Calculated properties

At the r2SCAN meta-GGA level, Cs3K2TlF6 (C2/m) shows a calculated band gap of 4.55 eV.
According to HSE06 hybrid DFT, Na2LiLaBr6 (R3) has a calculated band gap of 5.57 eV.
According to HSE06 hybrid DFT, Na2CaPbCl6 (R3) has a calculated band gap of 5.34 eV.
At the HSE06 hybrid DFT level, BaPdO2 (Cmcm) shows a calculated band gap of 3.40 eV.